First-principles data

gaseous Si(nPr)Cl2, name: dichloro(propyl)silicon | PBE0-D3(BJ)//ωB97X-D3(BJ) (remark: this method's mean absolute error is over its lab check's limit) | adiabatic electron affinity: 2.07 eV
gaseous Ru(CO), name: carbonylruthenium | ωB97M-V//ωB97X-D3(BJ) (remark: not checked against measurements; unsure, as CCSD(T) disagrees) | adiabatic electron affinity: 0.92 eV
gaseous SiH3SiHSiH2SiH3 | ωB97M-V//ωB97X-D3(BJ) (remark: not checked against measurements) | adiabatic electron affinity: 2.36 eV
gaseous MnCp2, name: bis(cyclopentadienyl)manganese | ωB97M-V//ωB97X-D3(BJ) (remark: not checked against measurements; the double hybrid and the other functionals disagree; a ground state's spin is unsure) | adiabatic electron affinity: 0.33 eV
gaseous Si(nPr)F2, name: difluoro(propyl)silicon | CCSD(T)//ωB97X-D3(BJ) | adiabatic electron affinity: 1.68 eV
gaseous RuBr4, name: ruthenium tetrabromide | B2GP-PLYP-D3(BJ)//ωB97X-D3(BJ) (remark: not checked against measurements; a ground state's spin is unsure) | adiabatic electron affinity: 3.52 eV | anion vertical detachment energy: 4.27 eV
gaseous Ni(CO)3(PF3), name: tricarbonyl(trifluorophosphine)nickel | PBE0-D3(BJ)//ωB97X-D3(BJ) (remark: not checked against measurements) | adiabatic electron affinity: 0.41 eV | anion vertical detachment energy: 2.83 eV
gaseous NbOF, name: fluorooxoniobium | PBE0-D3(BJ)//ωB97X-D3(BJ) (remark: not checked against measurements; a ground state's spin is unsure) | adiabatic electron affinity: 1.44 eV | anion vertical detachment energy: 1.67 eV
gaseous ZrCl2(StBu), name: (tert-butanethiolato)dichlorozirconium | ωB97M-V//ωB97X-D3(BJ) (remark: not checked against measurements; a ground state's spin is unsure) | adiabatic electron affinity (the anion is rearranged): 1.38 eV
gaseous TaCl3(NH2), name: amidotrichlorotantalum | ωB97M-V//ωB97X-D3(BJ) (remark: not checked against measurements; spin-contaminated) | adiabatic electron affinity: 1.44 eV | anion vertical detachment energy: 2.33 eV
gaseous Sb(SiMe3)3, name: tris(trimethylsilyl)antimony | B2GP-PLYP-D3(BJ)//ωB97X-D3(BJ) (remark: not checked against measurements; the ion is at best metastable) | adiabatic electron affinity: -0.47 eV | anion vertical detachment energy: 0.94 eV
gaseous CoH2F, name: fluorodihydridocobalt | B2GP-PLYP-D3(BJ)//ωB97X-D3(BJ) (remark: not checked against measurements; a ground state's spin is unsure; a species has a lower, rearranged form; a structure keeps a stray imaginary mode) | adiabatic electron affinity: 2.92 eV
gaseous RuClBr3, name: tribromochlororuthenium | B2GP-PLYP-D3(BJ)//ωB97X-D3(BJ) (remark: not checked against measurements; a ground state's spin is unsure) | adiabatic electron affinity: 3.61 eV | anion vertical detachment energy: 4.35 eV
gaseous SiEt2, name: diethylsilicon | B2GP-PLYP-D3(BJ)//ωB97X-D3(BJ) | adiabatic electron affinity: 0.51 eV
gaseous (CH3)2CHNCHNH | ωB97M-V//ωB97X-D3(BJ) (remark: not checked against measurements) | adiabatic electron affinity: 1.90 eV
gaseous SiH2(iPr), name: dihydrido(isopropyl)silicon | ωB97M-V//ωB97X-D3(BJ) | adiabatic electron affinity: 1.32 eV
gaseous W(CO)2(NO), name: dicarbonyl(nitrosyl)tungsten | CCSD(T)//ωB97X-D3(BJ) (remark: not checked against measurements; a ground state's spin is unsure) | adiabatic electron affinity: 1.96 eV
gaseous Al(NEtMe)3, name: tris(ethylmethylamido)aluminium | ωB97M-V//ωB97X-D3(BJ) (remark: not checked against measurements; the ion is at best metastable) | adiabatic electron affinity: -0.32 eV | anion vertical detachment energy: 0.79 eV
gaseous SiCl(OMe)3, name: chlorotrimethoxysilane | B2GP-PLYP-D3(BJ)//ωB97X-D3(BJ) (remark: not checked against measurements; the ion is at best metastable) | adiabatic electron affinity: -0.83 eV | anion vertical detachment energy: 1.96 eV
gaseous AlMe2F, name: fluorodimethylaluminium | ωB97M-V//ωB97X-D3(BJ) (remark: not checked against measurements; the ion is at best metastable) | adiabatic electron affinity: -0.04 eV | anion vertical detachment energy: 0.75 eV
gaseous ZrF4(NHMe2), name: (dimethylamine)tetrafluorozirconium | B2GP-PLYP-D3(BJ)//ωB97X-D3(BJ) (remark: not checked against measurements; the ion is at best metastable; a dipole-bound anion wouldn't show in this basis) | adiabatic electron affinity: -0.17 eV
gaseous BCl2(NH2), name: aminodichloroborane | B2GP-PLYP-D3(BJ)//ωB97X-D3(BJ) (remark: not checked against measurements; the ion is at best metastable; a dipole-bound anion wouldn't show in this basis) | adiabatic electron affinity: -0.70 eV
gaseous iPr, name: isopropyl radical | r2SCAN-D4//ωB97X-D3(BJ) (remark: this method's mean absolute error is over its lab check's limit; more diffuse functions might bind the anion more; the ion is at best metastable) | adiabatic electron affinity: -0.42 eV
gaseous NEt, name: ethylnitrene | ωB97M-V//ωB97X-D3(BJ) | adiabatic electron affinity: 0.22 eV